First-principles data

compound	case	theory	remark	reactant adsorption energy (negative if bound) [eV]	ΔE (separated reactants → product) [eV]
amorphous SiO2 with 4.1 × 10¹⁴ F atoms/cm²	etch step (*O)SiF3 + CF2(g) → SiF3-CF2-*O (CF2 inserting into the Si-O back bond; once the site has reacted with 2 HF), before the step the site Si has bonds of 1.56, 1.57 and 1.57 (to F) and 1.60 Å (to O), of which the 1.60 Å one breaks, 1.45 nm² slab cell	HSE06-D3(BJ)//r²SCAN+rVV10	not checked against measurements; one patch of a glass that a learned potential made; one site of one small amorphous model; the surface is metastable, as it has a lower form	-0.23	-0.41